- hexagonal lithium arsenide (Li3As) (space group P6/mmm), (11-20) facet, 6.8 Å film: PBE+D3(BJ) valence band maximum below the vacuum level 3.74 eV
- A15 Nb3Pb (space group Pm-3n), Sb substituting for Pb, 1 in 8: DFT-PBEsol N(E) within ~0.4 eV of EF 1.117 states/eV per atom
- monoclinic BiSbTe3 (space group P2/m): PET-OMat-S+D3(BJ) (machine-learned potential) cell volume per atom 33.0 Å³/atom
- trigonal Cu2InAlO4 (space group P-3m1), neutral In-on-Al antisite defect, 32-atom cell: HSEsol calculated largest energy gap near the Fermi level 1.954 eV, calculated gap between the highest occupied and lowest unoccupied levels 1.954 eV
- hcp Al (space group P63/mmc), Bi substituting for Al, 1 in 48: DFT-PBE (remark: doubtful: it includes the strain energy of another functional's geometry) substitution energy E_sub 1.43 eV
- trigonal platinum disulfide (PtS2) (space group P-3m1), nanosheet, 2 layers: DFT-r2SCAN valence band maximum below the vacuum level 5.74 eV
- NiZnSn2 (space group P-3m1), Ag substituting for Zn, under -2% of biaxial strain in the (0001) plane, 11.1% Ag: DFT-PBEsol N(E) within ~0.4 eV of EF 0.385 states/eV per atom
- chalcopyrite CuInSe2 (space group I-42d), (110) surface, 8.3 Å film: PBE+D3 (remark: doubtful: it includes the strain energy of another functional's geometry) surface formation energy 0.63 J/m^2
- D0a Cu3Al, (100) facet, 4.2 Å film: PET-MAD-S 1.6 (machine-learned potential) surface formation energy 1.58 J/m^2
- cubic trichromium silicide (Cr3Si) (space group Fm-3m), (110) facet, 6.0 Å film: DFT-PBEsol (remark: doubtful) surface formation energy 2.73 J/m^2
- trigonal SnSSe (space group P3m1), Sb substitutional on S (site 2 of 3), 1 in 12: PBE+D3(BJ) (remark: doubtful: the moment doesn't fit the electron count, so bands are partly filled on this k-mesh) net magnetic moment of the simulation cell (spin only) 0.695 μ_B, maximum atom-resolved spin moment 0.085 μ_B
- Heusler MnNi2Al, (110) facet, 4.0 Å film: DFT-PBEsol surface formation energy 2.04 J/m^2
- 2H-SnS2 (space group P-3m1), sheet, 2 layers: DFT (LDA) average electron effective mass 0.37 m_e
- portlandite (CaH2O2), nanosheet, 1 layer: revPBE+D3(BJ) electron affinity χ 1.10 eV
- orthorhombic Ge2ScBi3Se4Te4 (space group Pmm2): MACE-MPA-0 (machine-learned potential) frequency of the highest optical mode at Γ in the computed cell 191.0 cm-1
- monoclinic In3Se2S (space group Cm), nanosheet, 2 layers: vdW-DF-cx (remark: doubtful) valence band maximum below the vacuum level 5.77 eV